compound; space group; case; functional; remark; result
Al3Cu4; I4/mmm; -0.5% [001] uniaxial strain; r2SCAN meta-GGA; -; average lateral strain 0.208 %
TaGe; P63/mmc; -; revTPSS; doubtful: it includes the strain energy of another functional's geometry; ΔEf -0.3 eV atom⁻¹